First-principles data

r²SCAN run on NaGeP in P63mc finished: calculated minimum direct energy gap = 1.673 eV